Relaxed structures from a DFT study of the reaction N-SiF3* + NH3 → N-SiF2(NH2)* + HF (co-reactant's ligand exchange; following N-H* + SiF4 → N-SiF3* + HF; the grafted Si is bonded to one NH of the surface) on β-Si3N4(0001) with 6.0 NH2 and 6.0 NH per nm²

They can include metastable forms, forms that only their symmetry keeps from distorting, and reference structures, such as a clean host or a free molecule. Many lattices were held, and may come from another functional. Learned potentials proposed many of the starting structures, and made any amorphous part.

A slab (3 F, 47 H, 70 N and 46 Si atoms), relaxed in r2SCAN+rVV10 with the first 60 atoms held:
166
Lattice="13.1581 0 0 -6.5791 11.3953 0 0 0 25" pbc="T T F"
H 10.907 0.976 6
H 6.859 1.361 6
H 1.971 1.461 6
H 4.328 4.775 6
H 0.28 5.159 6
H 8.55 5.26 6
H -2.251 8.573 6
H 6.859 8.958 6
H 1.971 9.058 6
H 4.546 1.866 6.36
H -0.657 2.727 6.36
H 9.268 3.005 6.359
H -2.033 5.664 6.36
H 5.922 6.525 6.36
H 2.69 6.803 6.359
H 4.546 9.463 6.36
H -0.657 10.323 6.36
H -3.89 10.602 6.359
N 8.772 0 7.197
Si 10.487 0.212 7.197
Si 7.731 1.378 7.197
Si 1.52 2.207 7.197
N -0.203 2.392 7.197
N 4.609 2.426 7.197
N 8.752 2.779 7.197
N 2.193 3.798 7.197
Si 3.908 4.011 7.197
Si 1.152 5.177 7.197
Si 8.099 6.006 7.197
N -1.97 6.225 7.197
N 6.376 6.19 7.197
N 2.173 6.577 7.197
N -4.386 7.597 7.197
Si -2.672 7.809 7.197
Si 7.731 8.975 7.197
Si 1.52 9.804 7.197
N -0.203 9.989 7.197
N 4.609 10.023 7.197
N -4.406 10.375 7.197
N 4.386 0 8.649
N 10.985 1.02 8.649
N 1.97 1.372 8.649
N 6.782 1.406 8.649
Si 5.059 1.591 8.649
Si -1.152 2.42 8.649
Si 9.251 3.586 8.649
N -2.193 3.798 8.649
N 4.406 4.818 8.649
N 0.203 5.205 8.649
N 8.549 5.171 8.649
Si -1.52 5.39 8.649
Si 5.427 6.218 8.649
Si 2.672 7.384 8.649
N 4.386 7.597 8.649
N -2.173 8.617 8.649
N 1.97 8.969 8.649
N 6.782 9.003 8.649
Si 5.059 9.188 8.649
Si -1.152 10.017 8.649
Si -3.908 11.183 8.649
Si 10.486 0.197 10.082
Si 7.733 1.384 10.103
Si 1.508 2.207 10.103
N -0.218 2.393 10.095
N 4.612 2.41 10.093
N 8.765 2.785 10.098
N 2.193 3.797 10.131
Si 3.914 3.996 10.102
Si 1.162 5.19 10.1
Si 8.085 6.009 10.103
N -1.962 6.216 10.093
N 6.359 6.187 10.096
N 2.182 6.591 10.093
N 8.769 7.598 10.13
Si -2.668 7.802 10.103
Si 7.737 8.989 10.104
Si 1.5 9.797 10.112
N -0.223 9.988 10.098
N 4.621 10.012 10.097
N -4.402 10.39 10.095
N 2.193 11.389 10.123
N 10.983 1.016 11.534
N 6.789 1.408 11.549
Si -1.162 2.421 11.549
Si -1.499 5.394 11.55
N 4.376 0 11.646
N 1.934 1.37 11.56
Si 5.074 1.583 11.555
Si 9.251 3.606 11.55
N -2.187 3.808 11.639
N 4.408 4.794 11.557
N 0.218 5.216 11.555
N 8.541 5.183 11.56
Si 5.41 6.2 11.555
Si 2.666 7.405 11.555
N 4.387 7.6 11.647
N -2.174 8.6 11.557
N 1.938 8.97 11.571
N 6.797 9.02 11.562
Si 5.081 9.181 11.557
Si -1.168 10.007 11.562
Si -3.919 11.195 11.559
Si 10.407 0.195 12.92
N 4.561 2.449 12.933
N 8.755 2.723 12.924
N 6.415 6.208 12.937
N -2.012 6.258 12.932
N 2.209 6.498 12.929
N -0.177 10.011 12.948
N 4.562 10.061 12.941
N -4.413 10.321 12.943
Si 7.697 1.379 13.035
Si 1.53 2.199 13.027
N -0.183 2.412 12.962
Si 3.891 4.015 13.023
Si 1.15 5.163 13.016
Si 8.108 6.019 13.016
Si -2.676 7.831 13.028
Si 7.719 8.958 13.034
N 8.74 0.008 13.133
Si 1.511 9.792 13.062
N 2.181 3.787 13.178
N -4.381 7.597 13.181
H 4.17 1.815 13.63
H -0.466 3.17 13.592
H 2.998 6.386 13.572
H 6.079 6.899 13.611
H 4.106 9.431 13.608
H -3.656 10.285 13.627
H -2.311 5.618 13.662
H -0.548 10.626 13.669
H 8.956 3.243 13.772
H 11.991 1.223 14.349
H 2.198 7.979 14.276
N 10.995 0.987 14.45
N 2.078 1.368 14.431
N 4.307 4.925 14.416
N 0.142 5.103 14.424
N -2.246 8.713 14.442
N 6.73 8.856 14.428
N 2.092 8.975 14.429
N 6.797 1.374 14.47
N 8.581 5.16 14.462
H 1.788 0.412 14.58
H 10.497 1.859 14.625
H 5.252 5.234 14.581
H -0.431 5.924 14.58
H 5.94 9.453 14.611
H 6.042 2.01 14.664
H -1.272 8.881 14.654
H 7.891 4.511 14.827
H 7.082 0.769 15.232
H 8.856 5.783 15.213
H 10.783 0.291 15.277
H 2.075 1.906 15.287
H 3.784 4.791 15.268
H 0.674 4.907 15.265
H 7.094 8.424 15.263
H -2.769 8.482 15.276
F 3.75 8.275 16.082
Si 2.498 9.427 16.062
F 1.342 10.685 16.074
N 3.716 10.67 16.49
H 4.523 10.261 16.948
H 3.317 11.372 17.106
F 1.713 8.656 17.245

A slab (3 F, 47 H, 70 N and 46 Si atoms), relaxed in r2SCAN+rVV10 with the first 60 atoms held:
166
Lattice="13.1581 0 0 -6.5791 11.3953 0 0 0 25" pbc="T T F"
H 10.907 0.976 6
H 6.859 1.361 6
H 1.971 1.461 6
H 4.328 4.775 6
H 0.28 5.159 6
H 8.55 5.26 6
H -2.251 8.573 6
H 6.859 8.958 6
H 1.971 9.058 6
H 4.546 1.866 6.36
H -0.657 2.727 6.36
H 9.268 3.005 6.359
H -2.033 5.664 6.36
H 5.922 6.525 6.36
H 2.69 6.803 6.359
H 4.546 9.463 6.36
H -0.657 10.323 6.36
H -3.89 10.602 6.359
N 8.772 0 7.197
Si 10.487 0.212 7.197
Si 7.731 1.378 7.197
Si 1.52 2.207 7.197
N -0.203 2.392 7.197
N 4.609 2.426 7.197
N 8.752 2.779 7.197
N 2.193 3.798 7.197
Si 3.908 4.011 7.197
Si 1.152 5.177 7.197
Si 8.099 6.006 7.197
N -1.97 6.225 7.197
N 6.376 6.19 7.197
N 2.173 6.577 7.197
N -4.386 7.597 7.197
Si -2.672 7.809 7.197
Si 7.731 8.975 7.197
Si 1.52 9.804 7.197
N -0.203 9.989 7.197
N 4.609 10.023 7.197
N -4.406 10.375 7.197
N 4.386 0 8.649
N 10.985 1.02 8.649
N 1.97 1.372 8.649
N 6.782 1.406 8.649
Si 5.059 1.591 8.649
Si -1.152 2.42 8.649
Si 9.251 3.586 8.649
N -2.193 3.798 8.649
N 4.406 4.818 8.649
N 0.203 5.205 8.649
N 8.549 5.171 8.649
Si -1.52 5.39 8.649
Si 5.427 6.218 8.649
Si 2.672 7.384 8.649
N 4.386 7.597 8.649
N -2.173 8.617 8.649
N 1.97 8.969 8.649
N 6.782 9.003 8.649
Si 5.059 9.188 8.649
Si -1.152 10.017 8.649
Si -3.908 11.183 8.649
Si 10.487 0.196 10.08
Si 7.732 1.386 10.104
Si 1.511 2.207 10.103
N -0.216 2.393 10.094
N 4.614 2.41 10.095
N 8.764 2.787 10.1
N 2.195 3.796 10.13
Si 3.916 3.997 10.104
Si 1.163 5.187 10.1
Si 8.084 6.007 10.104
N -1.963 6.216 10.093
N 6.358 6.186 10.098
N 2.181 6.591 10.094
N 8.768 7.598 10.13
Si -2.669 7.803 10.104
Si 7.736 8.989 10.105
Si 1.502 9.801 10.104
N -0.222 9.988 10.096
N 4.623 10.013 10.098
N -4.402 10.39 10.095
N 2.193 11.393 10.12
N 10.984 1.019 11.529
Si -1.16 2.425 11.546
Si -1.5 5.393 11.548
N 4.379 -0.001 11.649
N 1.934 1.368 11.561
N 6.789 1.405 11.552
Si 5.074 1.585 11.558
Si 9.249 3.605 11.554
N -2.189 3.807 11.64
N 4.405 4.798 11.558
N 0.215 5.203 11.55
N 8.542 5.183 11.563
Si 5.409 6.202 11.559
Si 2.663 7.407 11.555
N -2.177 8.602 11.557
N 1.955 8.98 11.553
N 6.796 9.02 11.564
Si 5.078 9.182 11.561
Si -1.165 10.006 11.56
Si -3.916 11.194 11.56
N 4.386 7.6 11.651
Si 10.41 0.195 12.909
N 4.563 2.456 12.937
N 8.754 2.722 12.932
N 6.418 6.208 12.94
N -2.006 6.26 12.929
N 2.172 6.51 12.919
N -0.162 9.997 12.934
N 4.566 10.067 12.946
N -4.41 10.322 12.946
Si 7.696 1.375 13.039
Si 1.531 2.198 13.027
N -0.184 2.411 12.963
Si 3.887 4.024 13.027
Si 1.144 5.16 13.014
Si 8.111 6.023 13.019
Si -2.669 7.833 13.032
Si 7.72 8.959 13.035
Si 1.53 9.793 13.041
N 8.749 0.008 13.134
N 2.178 3.786 13.177
N -4.377 7.601 13.183
H 4.175 1.822 13.635
H -0.46 3.18 13.583
H 2.901 6.509 13.634
H 6.08 6.893 13.619
H 4.117 9.451 13.633
H -3.649 10.283 13.626
H -2.267 5.625 13.677
H -0.548 10.571 13.68
H 8.9 3.276 13.771
H 11.985 1.271 14.344
N 10.985 1.047 14.427
N 2.077 1.368 14.433
N 4.303 4.93 14.425
N 0.143 5.097 14.429
H 1.67 8.01 14.357
N 2.068 8.946 14.409
N 6.719 8.856 14.428
N 6.807 1.352 14.481
N 8.577 5.161 14.467
N -2.231 8.7 14.455
H 1.797 0.408 14.575
H 10.479 1.924 14.552
H 5.261 5.197 14.592
H -0.399 5.932 14.618
H 5.979 9.516 14.613
H 6.044 1.976 14.679
H -1.255 8.796 14.71
H 7.864 4.553 14.858
H 10.742 0.382 15.196
H 8.899 5.778 15.203
H 7.099 0.747 15.251
H 2.06 1.902 15.291
H 3.8 4.741 15.279
H 0.678 4.866 15.259
H -2.778 8.462 15.273
H 7.142 8.52 15.281
F 3.52 10.418 15.84
Si 2.081 9.41 16.098
F 0.689 8.492 16.415
N 1.296 10.831 16.721
F 2.998 8.426 16.994
H 8.459 0.153 17.123
H 0.49 10.656 17.304

A slab (3 F, 47 H, 70 N and 46 Si atoms), relaxed in r2SCAN+rVV10 with the first 60 atoms held:
166
Lattice="13.1581 0 0 -6.5791 11.3953 0 0 0 25" pbc="T T F"
H 10.907 0.976 6
H 6.859 1.361 6
H 1.971 1.461 6
H 4.328 4.775 6
H 0.28 5.159 6
H 8.55 5.26 6
H -2.251 8.573 6
H 6.859 8.958 6
H 1.971 9.058 6
H 4.546 1.866 6.36
H -0.657 2.727 6.36
H 9.268 3.005 6.359
H -2.033 5.664 6.36
H 5.922 6.525 6.36
H 2.69 6.803 6.359
H 4.546 9.463 6.36
H -0.657 10.323 6.36
H -3.89 10.602 6.359
N 8.772 0 7.197
Si 10.487 0.212 7.197
Si 7.731 1.378 7.197
Si 1.52 2.207 7.197
N -0.203 2.392 7.197
N 4.609 2.426 7.197
N 8.752 2.779 7.197
N 2.193 3.798 7.197
Si 3.908 4.011 7.197
Si 1.152 5.177 7.197
Si 8.099 6.006 7.197
N -1.97 6.225 7.197
N 6.376 6.19 7.197
N 2.173 6.577 7.197
N -4.386 7.597 7.197
Si -2.672 7.809 7.197
Si 7.731 8.975 7.197
Si 1.52 9.804 7.197
N -0.203 9.989 7.197
N 4.609 10.023 7.197
N -4.406 10.375 7.197
N 4.386 0 8.649
N 10.985 1.02 8.649
N 1.97 1.372 8.649
N 6.782 1.406 8.649
Si 5.059 1.591 8.649
Si -1.152 2.42 8.649
Si 9.251 3.586 8.649
N -2.193 3.798 8.649
N 4.406 4.818 8.649
N 0.203 5.205 8.649
N 8.549 5.171 8.649
Si -1.52 5.39 8.649
Si 5.427 6.218 8.649
Si 2.672 7.384 8.649
N 4.386 7.597 8.649
N -2.173 8.617 8.649
N 1.97 8.969 8.649
N 6.782 9.003 8.649
Si 5.059 9.188 8.649
Si -1.152 10.017 8.649
Si -3.908 11.183 8.649
Si 10.492 0.2 10.097
Si 7.735 1.384 10.103
Si 1.505 2.208 10.103
N -0.22 2.395 10.095
N 4.617 2.412 10.096
N 8.761 2.787 10.095
N 2.192 3.798 10.13
Si 3.914 3.997 10.102
Si 1.161 5.189 10.101
Si 8.087 6.012 10.098
N -1.96 6.215 10.093
N 6.361 6.187 10.093
N 2.184 6.591 10.094
N -4.385 7.599 10.123
Si -2.666 7.8 10.102
Si 7.738 8.988 10.103
Si 1.504 9.801 10.105
N -0.22 9.989 10.095
N 4.62 10.011 10.099
N -4.403 10.392 10.094
N 2.194 11.391 10.131
Si 9.245 3.609 11.545
N 8.541 5.183 11.549
N 4.376 0.002 11.644
N 10.986 1.01 11.553
N 1.939 1.376 11.56
N 6.794 1.408 11.556
Si 5.076 1.583 11.558
Si -1.166 2.419 11.552
N -2.194 3.808 11.647
N 4.411 4.796 11.556
N 0.219 5.225 11.557
Si -1.502 5.396 11.555
Si 5.419 6.2 11.554
Si 2.677 7.4 11.552
N 4.393 7.595 11.645
N -2.171 8.602 11.553
N 1.949 8.968 11.564
N 6.799 9.007 11.556
Si 5.084 9.181 11.558
Si -1.171 10.009 11.554
Si -3.923 11.198 11.56
N 4.575 2.448 12.945
N -0.169 2.45 12.949
N 8.726 2.735 12.918
N 6.421 6.203 12.937
N -2.01 6.262 12.936
N 2.209 6.514 12.942
N -0.166 10.028 12.929
N 4.579 10.061 12.933
N -4.425 10.326 12.94
Si 10.454 0.21 12.992
Si 7.71 1.366 13.032
Si 1.535 2.208 13.025
Si 3.903 4.015 13.021
Si 1.155 5.165 13.016
Si 8.116 6.012 13.009
Si -2.682 7.835 13.023
Si 7.716 8.956 13.033
Si 1.523 9.812 13.023
N 8.764 0.003 13.166
N 2.195 3.797 13.175
N -4.383 7.592 13.162
H 4.164 1.815 13.632
H -0.444 3.22 13.568
H -2.386 5.624 13.636
H 3.009 6.383 13.57
H 6.088 6.895 13.612
H -3.677 10.299 13.635
H -0.534 10.654 13.644
H 9.226 3.035 13.744
H 4.334 9.452 13.71
H 1.917 7.914 14.196
H 11.878 1.537 14.266
N 2.087 1.378 14.429
N 4.322 4.937 14.416
N 0.146 5.106 14.418
N 8.638 5.168 14.439
N -2.274 8.734 14.428
N 6.744 8.827 14.444
N 1.968 8.915 14.429
N 11.04 0.98 14.469
N 6.78 1.301 14.468
H -0.495 5.879 14.541
H 1.75 0.437 14.586
H 5.29 5.178 14.57
H 6.078 1.991 14.683
H 8.077 4.369 14.711
H -1.314 8.935 14.665
H 6.165 9.579 14.801
H 10.355 1.556 14.947
H 8.749 5.783 15.237
H 7.227 8.394 15.221
H 7.216 0.889 15.283
H 2.042 1.923 15.281
H 3.848 4.691 15.275
H 0.655 4.934 15.277
H -2.807 8.512 15.259
H 11.441 0.029 15.37
Si 1.601 9.206 16.046
F 5.155 10.67 16.074
F 0.038 9.467 16.305
H 3.388 10.597 16.622
N 2.371 10.553 16.701
F 1.855 7.823 16.807
H 2.067 10.876 17.608

A slab (3 F, 47 H, 70 N and 46 Si atoms), relaxed in r2SCAN+rVV10 with the first 60 atoms held:
166
Lattice="13.1581 0 0 -6.5791 11.3953 0 0 0 25" pbc="T T F"
H 10.907 0.976 6
H 6.859 1.361 6
H 1.971 1.461 6
H 4.328 4.775 6
H 0.28 5.159 6
H 8.55 5.26 6
H -2.251 8.573 6
H 6.859 8.958 6
H 1.971 9.058 6
H 4.546 1.866 6.36
H -0.657 2.727 6.36
H 9.268 3.005 6.359
H -2.033 5.664 6.36
H 5.922 6.525 6.36
H 2.69 6.803 6.359
H 4.546 9.463 6.36
H -0.657 10.323 6.36
H -3.89 10.602 6.359
N 8.772 0 7.197
Si 10.487 0.212 7.197
Si 7.731 1.378 7.197
Si 1.52 2.207 7.197
N -0.203 2.392 7.197
N 4.609 2.426 7.197
N 8.752 2.779 7.197
N 2.193 3.798 7.197
Si 3.908 4.011 7.197
Si 1.152 5.177 7.197
Si 8.099 6.006 7.197
N -1.97 6.225 7.197
N 6.376 6.19 7.197
N 2.173 6.577 7.197
N -4.386 7.597 7.197
Si -2.672 7.809 7.197
Si 7.731 8.975 7.197
Si 1.52 9.804 7.197
N -0.203 9.989 7.197
N 4.609 10.023 7.197
N -4.406 10.375 7.197
N 4.386 0 8.649
N 10.985 1.02 8.649
N 1.97 1.372 8.649
N 6.782 1.406 8.649
Si 5.059 1.591 8.649
Si -1.152 2.42 8.649
Si 9.251 3.586 8.649
N -2.193 3.798 8.649
N 4.406 4.818 8.649
N 0.203 5.205 8.649
N 8.549 5.171 8.649
Si -1.52 5.39 8.649
Si 5.427 6.218 8.649
Si 2.672 7.384 8.649
N 4.386 7.597 8.649
N -2.173 8.617 8.649
N 1.97 8.969 8.649
N 6.782 9.003 8.649
Si 5.059 9.188 8.649
Si -1.152 10.017 8.649
Si -3.908 11.183 8.649
Si 10.488 0.199 10.1
Si 7.737 1.389 10.102
Si 1.508 2.208 10.103
N -0.218 2.396 10.097
N 4.615 2.413 10.095
N 8.761 2.791 10.094
N 2.193 3.8 10.134
Si 3.914 3.998 10.101
Si 1.157 5.188 10.104
Si 8.087 6.006 10.102
N -1.958 6.21 10.098
N 6.361 6.187 10.094
N 2.182 6.587 10.088
N -4.384 7.596 10.13
Si -2.663 7.797 10.104
Si 7.74 8.987 10.102
Si 1.502 9.803 10.102
N -0.222 9.989 10.094
N 4.618 10.01 10.095
N -4.401 10.391 10.095
N 2.19 11.392 10.121
Si 2.676 7.405 11.536
N 4.38 0.002 11.642
N 10.983 1.002 11.552
N 1.952 1.38 11.558
N 6.794 1.425 11.553
Si 5.078 1.585 11.556
Si -1.17 2.403 11.55
Si 9.242 3.599 11.558
N 4.412 4.798 11.56
N 0.219 5.221 11.567
N 8.532 5.175 11.556
Si -1.504 5.384 11.562
Si 5.421 6.204 11.554
N 4.392 7.597 11.642
N -2.167 8.598 11.558
N 1.942 8.966 11.558
N 6.798 9.014 11.556
Si 5.081 9.185 11.553
Si -1.167 10.009 11.555
Si -3.916 11.199 11.558
N 10.963 3.797 11.652
N -0.16 2.394 12.93
N 4.572 2.447 12.944
N 8.743 2.729 12.94
N -2.02 6.246 12.948
N 6.419 6.215 12.942
N 2.22 6.493 12.911
N -0.165 10.033 12.931
N 4.569 10.051 12.933
N -4.41 10.327 12.942
Si 10.47 0.224 13.017
Si 7.718 1.361 13.023
Si 1.534 2.196 13.028
Si 3.899 4.01 13.014
Si 1.162 5.153 13.027
Si 8.117 6.007 13.019
Si -2.68 7.828 13.024
Si 7.722 8.961 13.023
Si 1.526 9.824 13.02
N 8.771 0.003 13.129
N 2.193 3.783 13.187
N -4.386 7.597 13.18
H 3.02 6.381 13.536
H 4.18 1.808 13.635
H 9.487 2.698 13.637
H -2.482 5.618 13.608
H 6.097 6.92 13.609
H 4.204 9.419 13.642
H -3.65 10.278 13.623
H -0.506 10.706 13.619
H -0.642 2.792 13.727
H 1.867 7.902 14.098
N 6.754 1.253 14.441
N 2.075 1.375 14.442
N 4.345 4.917 14.438
N 8.685 5.177 14.425
N -2.242 8.732 14.425
N 1.975 8.878 14.383
N 6.719 8.869 14.426
N 10.899 1.084 14.457
H 5.339 5.112 14.503
N 0.312 5.328 14.529
H -0.518 5.912 14.457
H 1.785 0.419 14.594
H 8.368 4.228 14.572
H -1.264 8.947 14.568
H 6.05 9.604 14.608
H 11.88 1.073 14.705
H 6.117 1.998 14.677
H 0.075 4.48 15.028
H 10.345 0.751 15.243
H 7.228 0.864 15.249
H 2.078 1.914 15.297
H 4.028 4.442 15.278
H 8.642 5.718 15.279
H -2.677 8.425 15.285
H 7.195 8.594 15.275
H 3.271 6.699 15.743
H 1.64 6.537 15.806
Si 2.263 9.109 16.039
F 2.155 10.753 16.062
N 2.434 7.062 16.204
F 3.776 9.099 16.612
H 2.501 6.825 17.189
F 1.118 8.913 17.159

A slab (3 F, 47 H, 70 N and 46 Si atoms), relaxed in r2SCAN+rVV10 with the first 60 atoms held:
166
Lattice="13.1581 0 0 -6.5791 11.3953 0 0 0 25" pbc="T T F"
H 10.907 0.976 6
H 6.859 1.361 6
H 1.971 1.461 6
H 4.328 4.775 6
H 0.28 5.159 6
H 8.55 5.26 6
H -2.251 8.573 6
H 6.859 8.958 6
H 1.971 9.058 6
H 4.546 1.866 6.36
H -0.657 2.727 6.36
H 9.268 3.005 6.359
H -2.033 5.664 6.36
H 5.922 6.525 6.36
H 2.69 6.803 6.359
H 4.546 9.463 6.36
H -0.657 10.323 6.36
H -3.89 10.602 6.359
N 8.772 0 7.197
Si 10.487 0.212 7.197
Si 7.731 1.378 7.197
Si 1.52 2.207 7.197
N -0.203 2.392 7.197
N 4.609 2.426 7.197
N 8.752 2.779 7.197
N 2.193 3.798 7.197
Si 3.908 4.011 7.197
Si 1.152 5.177 7.197
Si 8.099 6.006 7.197
N -1.97 6.225 7.197
N 6.376 6.19 7.197
N 2.173 6.577 7.197
N -4.386 7.597 7.197
Si -2.672 7.809 7.197
Si 7.731 8.975 7.197
Si 1.52 9.804 7.197
N -0.203 9.989 7.197
N 4.609 10.023 7.197
N -4.406 10.375 7.197
N 4.386 0 8.649
N 10.985 1.02 8.649
N 1.97 1.372 8.649
N 6.782 1.406 8.649
Si 5.059 1.591 8.649
Si -1.152 2.42 8.649
Si 9.251 3.586 8.649
N -2.193 3.798 8.649
N 4.406 4.818 8.649
N 0.203 5.205 8.649
N 8.549 5.171 8.649
Si -1.52 5.39 8.649
Si 5.427 6.218 8.649
Si 2.672 7.384 8.649
N 4.386 7.597 8.649
N -2.173 8.617 8.649
N 1.97 8.969 8.649
N 6.782 9.003 8.649
Si 5.059 9.188 8.649
Si -1.152 10.017 8.649
Si -3.908 11.183 8.649
Si 10.492 0.201 10.102
Si 7.737 1.387 10.103
Si 1.504 2.206 10.103
N -0.222 2.391 10.098
N 4.618 2.412 10.095
N 8.76 2.79 10.095
N 2.192 3.797 10.131
Si 3.914 3.996 10.101
Si 1.159 5.187 10.102
Si 8.087 6.01 10.1
N -1.963 6.212 10.095
N 6.361 6.189 10.094
N 2.181 6.589 10.093
N -4.386 7.599 10.128
Si -2.664 7.799 10.104
Si 7.74 8.989 10.099
Si 1.505 9.804 10.102
N -0.219 9.988 10.095
N 4.62 10.012 10.091
N -4.4 10.391 10.095
N 2.194 11.394 10.13
Si 9.244 3.606 11.549
Si 5.077 9.181 11.546
N 4.386 0.001 11.646
N 10.99 1.001 11.56
N 1.945 1.374 11.559
N 6.797 1.416 11.556
Si 5.079 1.587 11.558
Si -1.165 2.408 11.561
N 4.409 4.8 11.555
N 0.215 5.217 11.555
N 8.538 5.182 11.553
Si -1.505 5.388 11.556
Si 5.416 6.203 11.554
Si 2.669 7.4 11.551
N 4.388 7.595 11.645
N -2.171 8.601 11.557
N 1.954 8.972 11.556
N 6.796 9.015 11.553
Si -1.163 10.005 11.558
Si -3.911 11.2 11.557
N -2.195 3.8 11.653
N 4.567 2.455 12.938
N 8.728 2.733 12.923
N 6.424 6.218 12.934
N -2.012 6.256 12.937
N 2.186 6.514 12.933
N -0.158 10.005 12.935
N 4.56 10.044 12.924
N -4.401 10.32 12.938
Si 10.463 0.216 13.016
Si 7.709 1.362 13.034
Si 1.536 2.207 13.024
N -0.164 2.423 12.951
Si 3.896 4.022 13.018
Si 1.143 5.159 13.017
Si 8.119 6.011 13.016
Si -2.672 7.832 13.031
Si 7.73 8.957 13.011
Si 1.533 9.809 13.021
N 8.765 0.003 13.17
N 2.19 3.797 13.18
N -4.382 7.597 13.182
H 4.16 1.821 13.627
H -0.477 3.139 13.612
H -2.389 5.622 13.639
H 2.963 6.43 13.593
H 6.076 6.881 13.626
H 4.132 9.398 13.587
H -3.634 10.263 13.611
H 9.347 2.91 13.704
H -0.529 10.617 13.661
H 1.793 7.961 14.28
N 6.751 1.309 14.447
N 2.104 1.376 14.424
N 4.328 4.941 14.418
N 0.144 5.1 14.426
N 8.65 5.171 14.439
N -2.259 8.725 14.441
N 2.063 8.941 14.414
N 6.719 8.923 14.428
N 10.991 0.891 14.527
H 11.911 1.32 14.499
H 6.129 9.744 14.516
H 1.816 0.416 14.555
H 6.051 2.01 14.632
H 5.31 5.132 14.565
H -0.488 5.878 14.569
H 8.178 4.302 14.656
H -1.292 8.892 14.69
H 10.345 1.496 15.017
H 7.134 0.879 15.278
H 2.052 1.903 15.286
H 3.877 4.646 15.274
H 0.659 4.905 15.277
H 8.681 5.764 15.259
H -2.779 8.457 15.267
H 7.266 8.79 15.273
H 4.106 10.661 15.663
H 4.39 9.038 15.928
Si 1.846 9.406 16.055
F 0.222 9.161 16.194
N 3.83 9.834 16.225
F 1.701 10.971 16.464
F 2.193 8.278 17.156
H 4.065 10.032 17.194

A slab (3 F, 47 H, 70 N and 46 Si atoms), relaxed in r2SCAN+rVV10 with the first 60 atoms held:
166
Lattice="13.1581 0 0 -6.5791 11.3953 0 0 0 25" pbc="T T F"
H 10.907 0.976 6
H 6.859 1.361 6
H 1.971 1.461 6
H 4.328 4.775 6
H 0.28 5.159 6
H 8.55 5.26 6
H -2.251 8.573 6
H 6.859 8.958 6
H 1.971 9.058 6
H 4.546 1.866 6.36
H -0.657 2.727 6.36
H 9.268 3.005 6.359
H -2.033 5.664 6.36
H 5.922 6.525 6.36
H 2.69 6.803 6.359
H 4.546 9.463 6.36
H -0.657 10.323 6.36
H -3.89 10.602 6.359
N 8.772 0 7.197
Si 10.487 0.212 7.197
Si 7.731 1.378 7.197
Si 1.52 2.207 7.197
N -0.203 2.392 7.197
N 4.609 2.426 7.197
N 8.752 2.779 7.197
N 2.193 3.798 7.197
Si 3.908 4.011 7.197
Si 1.152 5.177 7.197
Si 8.099 6.006 7.197
N -1.97 6.225 7.197
N 6.376 6.19 7.197
N 2.173 6.577 7.197
N -4.386 7.597 7.197
Si -2.672 7.809 7.197
Si 7.731 8.975 7.197
Si 1.52 9.804 7.197
N -0.203 9.989 7.197
N 4.609 10.023 7.197
N -4.406 10.375 7.197
N 4.386 0 8.649
N 10.985 1.02 8.649
N 1.97 1.372 8.649
N 6.782 1.406 8.649
Si 5.059 1.591 8.649
Si -1.152 2.42 8.649
Si 9.251 3.586 8.649
N -2.193 3.798 8.649
N 4.406 4.818 8.649
N 0.203 5.205 8.649
N 8.549 5.171 8.649
Si -1.52 5.39 8.649
Si 5.427 6.218 8.649
Si 2.672 7.384 8.649
N 4.386 7.597 8.649
N -2.173 8.617 8.649
N 1.97 8.969 8.649
N 6.782 9.003 8.649
Si 5.059 9.188 8.649
Si -1.152 10.017 8.649
Si -3.908 11.183 8.649
Si 10.49 0.202 10.1
Si 7.738 1.388 10.103
Si 1.505 2.206 10.103
N -0.218 2.395 10.094
N 4.617 2.412 10.096
N 8.759 2.792 10.094
N 2.193 3.798 10.135
Si 3.914 3.996 10.1
Si 1.158 5.187 10.101
Si 8.087 6.006 10.103
N -1.962 6.213 10.094
N 6.361 6.191 10.094
N 2.185 6.586 10.09
N -4.386 7.597 10.134
Si -2.664 7.799 10.104
Si 7.74 8.986 10.1
Si 1.503 9.802 10.104
N -0.221 9.986 10.096
N 4.617 10.011 10.092
N -4.4 10.389 10.095
N 2.192 11.391 10.127
N 10.989 1.008 11.548
Si 2.672 7.4 11.543
N 1.949 1.373 11.557
N 6.797 1.417 11.554
Si 5.082 1.581 11.556
Si -1.166 2.411 11.554
Si 9.241 3.598 11.56
N 10.961 3.8 11.646
N 4.413 4.802 11.556
N 0.213 5.225 11.556
N 8.527 5.175 11.559
Si -1.51 5.386 11.556
Si 5.42 6.208 11.553
N -2.172 8.6 11.56
N 1.942 8.963 11.56
N 6.794 9.014 11.555
Si 5.076 9.191 11.552
Si -1.162 10.004 11.561
Si -3.912 11.197 11.558
N -2.194 11.393 11.647
N 4.39 7.6 11.655
N -0.158 2.427 12.932
N 4.567 2.446 12.938
N 8.742 2.726 12.939
N 6.42 6.219 12.941
N -2.023 6.252 12.937
N 2.215 6.489 12.924
N -0.161 10.016 12.943
N 4.572 10.066 12.928
N -4.406 10.321 12.943
Si 10.472 0.244 13.017
Si 7.717 1.359 13.031
Si 1.533 2.203 13.021
Si 3.895 4.007 13.004
Si 1.141 5.15 13.016
Si 8.12 6.004 13.025
Si -2.682 7.826 13.026
Si 7.722 8.96 13.014
Si 1.531 9.812 13.027
N 2.193 3.792 13.181
N 8.766 7.598 13.19
N 2.193 11.392 13.159
H 3.029 6.33 13.52
H 4.165 1.811 13.628
H 9.497 2.674 13.627
H -0.506 3.091 13.625
H -2.429 5.617 13.625
H 6.09 6.908 13.616
H 4.152 9.435 13.606
H -3.639 10.261 13.616
H -0.499 10.697 13.627
H 2.051 7.903 14.152
N 10.898 1.155 14.415
N 6.735 1.262 14.43
N 2.095 1.376 14.428
N 4.348 4.905 14.437
N 0.148 5.11 14.423
N 8.672 5.175 14.43
N -2.244 8.727 14.43
N 2.068 8.899 14.383
N 6.705 8.928 14.439
H 5.348 5.073 14.505
H 6.124 9.757 14.537
H 1.801 0.417 14.55
H 11.879 1.355 14.55
H 8.389 4.215 14.574
H -0.509 5.868 14.551
H -1.266 8.942 14.573
H 6.082 1.996 14.653
H 7.151 0.824 15.243
H 10.482 0.795 15.267
H 2.004 1.901 15.288
H 4.025 4.419 15.269
H 0.641 4.908 15.283
H 8.661 5.708 15.289
H -2.676 8.412 15.288
H 7.268 8.809 15.275
H 4.789 8.081 15.408
H 3.717 6.855 15.519
N 3.959 7.764 15.92
Si 2.479 9.298 15.978
F 1.473 10.57 16.204
F 3.801 10.169 16.32
H 4.256 7.594 16.878
F 1.902 8.417 17.189
